With r²SCAN+D3(BJ), we obtain for AuPF<sub>4</sub> (Cmmm) (remark: doubtful) a mean distance to the nearest neighbour of 1.825 Å and a mean distance from the P site to its 6 nearest neighbours of 2.114 Å.

With GGA-PBE, we obtain for ordered CdS<sub>0.75</sub>Se<sub>0.25</sub> (Cm) a calculated band gap of 0.87 eV.

Calculations on KNbO3 (Pm-3m) (+0.75% shear strain between [001] and [110]) with GGA-PBE yield an energy relative to the unstrained cell of 0.220 meV/atom and a shear stress of 0.704 GPa.

With MACE-MPA-0 (machine-learned potential), we obtain for MgTe (P6<sub>4</sub>22) (remark: without LO-TO splitting) a highest zone-center phonon of 282 cm⁻¹.